First-principles data

According to BEEF-vdW on rev-vdW-DF2 geometries, an ordered monolayer of the thiol C11H22S (R-SH → RS* + ½ H2, R = undec-10-enyl) on clean Cu(111) (4.55 molecules per nm², 1 per cell) (remark: not checked against measurements) has a substrate work function before coating of 4.98 eV.